First-principles data

Within DFT-r2SCAN, Sc$_{2}$ZrTiIn$_{2}$ (space group P$\bar{3}$m1) is found to have a volume per atom of 21.9 Å^3/atom. Sr$_{2}$Co$_{3}$Ge (space group R$\bar{3}$m) was studied in DFT-r2SCAN (remark: doubtful: it relaxed to a cell whose proportions differ from the given one's by over 8%), where its elastic stiffness constant C$_{13}$ equals 31.10 GPa, its elastic stiffness constant C$_{33}$ equals 80.82 GPa, its elastic stiffness constant C$_{44}$ equals 9.84 GPa, its maximum local spin moment equals 1.832 μ_B, its ν (Hill average) equals 0.340 and its aggregate compressional wave velocity V$_{P}$ equals 3.779 km s⁻¹. Within DFT-r2SCAN, Ti$_{3}$InB (space group Pm$\bar{3}$m) is found to have a density of 5.557 g/cm^3, a mean distance to the closest neighbouring atom of 2.337 Å, an a-axis length of 4.317 Å and an In-site bond length averaged over the 12 nearest neighbours of 3.053 Å. Na$_{2}$PbI$_{4}$ (space group Cmmm) (-1.2% isotropic strain within the (001) plane) was studied in DFT-r2SCAN, where its total (electronic + ionic) dielectric constant equals 10.3. Within AM05, LaYMo$_{2}$N$_{6}$ (space group Pm) is found to have a volume per atom of 15.8 Å^3/atom. Within DFT-PBEsol, Co2AlGe2 (space group P-3m1) (on the lattice of Co2AlSi2) is found to have a near-Fermi-level density of states (DOS, window half-width ≈ 0.2 eV) of 0.321 states/eV per atom, a polarization-averaged intraband plasma energy of 4.413 eV, an ω$_{p}$ (basal plane) of 4.749 eV, a c-axis Drude plasma frequency of 3.650 eV, a mean ρ$_{0}$ × λ over crystal directions of 14.14 10⁻¹⁶ Ω m² and a ρλ figure of merit for basal-plane transport of 11.95 10⁻¹⁶ Ω m². GaBrI$_{2}$ (space group P$\bar{1}$) was studied in SevenNet-0+D3(BJ) (machine-learned potential) (remark: without LO-TO splitting), where its highest-frequency Γ mode without LO–TO splitting equals 285 cm-1. Within HISS, Nb$_{3}$Ru$_{4}$Ag (space group I4/mmm) is found to have a near-Fermi-level density of states (DOS, window half-width ≈ 0.2 eV) of 0.122 states/eV per atom. Sb (antimony) (space group P4/mmm) was studied in DFT-PBEsol, where its near-Fermi-level density of states (DOS, window half-width ≈ 0.4 eV) equals 0.481 states/eV per atom and its maximum phonon frequency at Γ (simulation cell) equals 106.2 cm-1. Rh$_{5}$Sn (space group Cmmm) was studied in PET-OMAD-S (machine-learned potential), where its shear modulus (VRH average) equals 115.1 GPa, its VRH Young's modulus equals 296.5 GPa, its ν (Hill average) equals 0.288, its aggregate compressional wave velocity V$_{P}$ equals 5.633 km s⁻¹, its aggregate shear-wave velocity V$_{S}$ equals 3.071 km s⁻¹ and its elastic Debye temperature θ$_{D}$ equals 419.5 K. tetragonal rutile vanadium dioxide (+1.5% isotropic strain within the (110) plane) was studied in HSEsol (remark: doubtful: the result may have an error that comes from the set-up or the analysis; without LO-TO splitting), where its highest-frequency Γ mode without LO–TO splitting equals 779 cm-1. Measurements on unstrained VO2 (low-temperature phase, P21/c) find a highest zone-centre phonon of 710 cm⁻¹ (infrared-active, E perpendicular to a_m, infrared spectroscopy). Within r²SCAN0, ordered Ge$_{0.25}$Si$_{0.75}$ (space group Cmcm) (-0.75% isotropic strain within the (001) plane) is found to have a calculated minimum direct energy gap of 1.872 eV.